First-principles data

Calculations on a C atom (in C9H24N3Zr; bonded to 3 H and N; 3.3 Å above the adsorbate-free surface's top heavy atom) of the adsorbed product of the step O-H* + Zr(NEtMe)4 → O-Zr(NEtMe)3* + HNEtMe on silanol-terminated SiO$_{2}$ (α-cristobalite, (101) face) with 4.9 single ≡Si–OH sites per nm² (coverage 0.61 per nm²) with r²SCAN+rVV10 (remark: the product may have lower forms) yield a bond length C-H of 1.10 Å and a bond length C-N of 1.45 Å.